Calculated properties

Mo interstitial in a-Pd80Si20, relaxed from the largest voids, mean over sites by PBEsol on r²SCAN geometries (remark: the same calculation in r2SCAN missed its lab check; a learned potential made the glass; the electronic state varies in some hops; single hops understate the barrier to diffusion) -> lowest barrier for a single hop 0.97 eV
free-standing (101) slab of tetragonal (P42/nmc) HfO2 with 5 cation layers, indexed on a 3.6 × 3.6 × 5.2 Å cell, with 3 NH3 taken up on each face per 45 Å² cell by r²SCAN on r²SCAN+rVV10 geometries (remark: not checked against measurements) -> polymorph energy of the bulk from which the slab was cut, measured from the monoclinic (P21/c) bulk 147.5 meV per cation
alpha-Al2O3 in R-3c, C on O's site next to Ga on Al's site, charge -2, C1 symmetry, local vibrational mode: the 2nd highest of 2 by DFT-r2SCAN (remark: the structure may be metastable in r2SCAN; may lie within the host's longitudinal optical band) -> mode kinetic energy fraction on the defect C 0.72, fractional contribution to the kinetic energy of the mode from one aluminum atom located 1.88 Å from the defect carbon 0.02, fractional contribution to the kinetic energy of the mode from one aluminum atom located 1.95 Å from the defect carbon 0.02, inclination to the c axis of the motion of the carbon atom in the defect 88 degrees
non-crystalline InGaZnO4 formed by cooling at 270 kelvin per picosecond, O atom (bonded to 1 Ga and 3 Zn; 2.50 Å from the defect) at interstitial H (charge +1; as a hydroxyl; nearest metals Ga at 2.5 Å, Ga at 2.6 Å, Ga at 2.7 Å, In at 2.8 Å and Zn at 2.8 Å) by DFT-r2SCAN (remark: such values missed their lab check; a learned potential made the glass) -> C_Q (e²qQ/h) of ¹⁷O 5.10 MHz, quadrupolar asymmetry 0.49
Si–H bond-breaking reaction of the model silicon cluster SiH(SiH3)2-H with HF2⁻ in water, 4 further explicit waters, etchant at 1 mol/L, associative path by DLPNO-CCSD(T)/CBS//B3LYP-D4 plus ωB97M-V/SMD solvation (remark: this method missed its lab check) -> complexation free energy at 25 °C (reactant complex minus separated reactants) 31.7 kJ mol⁻¹, activation free energy from the separated reactants to the first transition state (Si–F bond formation) at 25 °C 85.9 kJ mol⁻¹, Gibbs free energy of the intermediate (adduct) relative to the separated reactants at 25 °C 75.6 kJ mol⁻¹, free energy of the Si–H cleavage/H-transfer transition state TS2 at 25 °C relative to the reactants at infinite separation 92.3 kJ mol⁻¹, Gibbs free energy of the product complex relative to the separated reactants at 25 °C -32.1 kJ mol⁻¹
gaseous MoCl4Br, name: bromotetrachloromolybdenum by binary-encounter-Bethe (BEB) theory on Hartree-Fock orbitals with an ωB97M-V threshold (remark: not checked against measurements; its ionization threshold is unsure; Hartree-Fock's electronic state may differ from DFT's) -> electron collisional ionisation rate coefficient in a Maxwellian plasma with kT_e = 2 eV 3.2e-16 m³/s, electron collisional ionisation rate coefficient in a Maxwellian plasma with kT_e = 3 eV 3.1e-15 m³/s, electron collisional ionisation rate coefficient in a Maxwellian plasma with kT_e = 5 eV 2.3e-14 m³/s, electron collisional ionisation rate coefficient in a Maxwellian plasma with kT_e = 10 eV 1.3e-13 m³/s
gaseous Nb(NtBu)F, name: (tert-butylimido)fluoroniobium by PBE0-D3(BJ)//ωB97X-D3(BJ) (remark: not checked against measurements) -> first vertical ionization energy 7.07 eV, adiabatic IP 6.82 eV, vertical electron affinity EA_v 0.85 eV
decomposition of adsorbed CCCHCHCHCC to adsorbed CHCHCC and adsorbed CHCC on the Mo(110) surface by r²SCAN+rVV10//rev-vdW-DF2 (remark: not checked against measurements) -> reaction energy for separately adsorbed reactants and products -0.24 eV
amorphous oxide with a metal composition of In:Ga:Zn = 1:3:2, metal with a share of the trapped electrons at an O vacancy (charge 0) by LAK on r²SCAN geometries (remark: such values missed their lab check; a learned potential made the glass) -> average absolute value of e²qQ/h (C_Q) for ⁶⁷Zn at 4 such sites occupied by zinc 24.2 MHz, min abs(C_Q) of ⁶⁷Zn over 4 sites where the atom is Zn 13.3 MHz, maximum absolute nuclear quadrupole coupling constant C_Q of zinc-67 among 4 sites where that atom is zinc 37.2 MHz, ⁶⁷Zn C_Q magnitude std. dev. (1σ, 4 Zn sites) 10.1 MHz, site-averaged magnitude of the ⁷¹Ga NMR quadrupolar coupling C_Q (23 such Ga sites) 19.5 MHz, ⁷¹Ga nuclear quadrupole coupling constant C_Q (smallest absolute value, 23 sites with Ga in that position) 5.7 MHz
ClF3 adsorbed on α-cristobalite SiO2(101) with 2.4 –OSi(CH3)3 and 2.4 –OH per nm², coverage 0.61 per nm², intact by r²SCAN+rVV10 (remark: not checked against measurements; distant slab atoms move, so it may depend on the cell's size; one of several forms of this termination; at best metastable, as a reacted form is lower in r2SCAN+rVV10) -> E_slab+ads − E_slab − E_ads,free -0.71 eV
Ge (Fd-3m) with Al on 0.781% of the Ge sites (3.4×10²⁰ cm⁻³), periodic array of neutral dopants, at the undoped r2SCAN lattice, no spin-orbit coupling, conduction band edge taken at L by TASK on r²SCAN geometries (remark: not checked against measurements) -> Γ-valley energy relative to the conduction band minimum in the undoped host -0.077 eV, change with doping in the energy of the zone-centre valley relative to the conduction band edge 0.011 eV, undoped-host conduction valley offset from the CBM at 0.81 along Γ→X 0.439 eV, energy shift upon doping of the conduction valley at 0.81 of the Γ–X distance, measured from the band edge -0.010 eV
gaseous SnHCl3⁺, doublet, cation of: trichlorohydridotin by ωB97X-D3(BJ) -> Hirshfeld charge q(Sn) 0.73 e, Hirshfeld charge q(H) 0.04 e, lowest Hirshfeld (stockholder) charge at any one chlorine centre -0.01 e, maximum Cl partial atomic charge (Hirshfeld) 0.12 e, net Hirshfeld spin population at the Sn site 0.01, net Hirshfeld spin population at the H site 0.00
reaction cyclo[C(CH2CH3)CH2CH2CHCH]* → EtCpH* + H* on Ru(10-15), EtCpH: 1-ethylcyclopentadiene by rev-vdW-DF2 (remark: not checked against measurements) -> reaction energy for separately adsorbed reactants and products -0.49 eV
Li2MgPb in Fm-3m, r2SCAN structure by r²SCAN + Boltzmann transport with a constant mean free path (remark: not checked against measurements) -> transverse orbital magnetoresistance ratio averaged over three axes for field times mean free path of 100 T nm 1.4 %, transverse orbital magnetoresistance ratio averaged over three axes for field times mean free path of 1000 T nm 43 %, three-axis-averaged longitudinal orbital magnetoresistance at Bλ = 100 T·nm 0.94 %, three-axis-averaged longitudinal orbital magnetoresistance at Bλ = 1000 T·nm 15 %
Ca-Ta co-doped wurtzite GaN with 4.17% Ca and 2.08% Ta on the cation sites, stress-free, one quasi-random Ga45Ca2TaN48 cell, uniform polarization reversal through the layered hexagonal structure by DFT-PBEsol (remark: the same calculation in r2SCAN+rVV10 missed its lab check; real films switch at far lower fields) -> homogeneous-switching coercive field from the path's steepest slope, forward 35.7 MV/cm, theoretical intrinsic coercivity from the steepest slope of the polarization-reversal path, backward 35.6 MV/cm
bare beta-Si3N4(0001), reaction Hf(NEtMe)4 → Hf(NEtMe)3* + NEtMe* (dissociative adsorption), 1.50 nm² cell by rev-vdW-DF2//r²SCAN+rVV10 (remark: r2SCAN+rVV10 missed its lab check on barriers) -> activation barrier relative to the adsorbed state 1.07 eV, saddle-point energy relative to the separated reactants -4.40 eV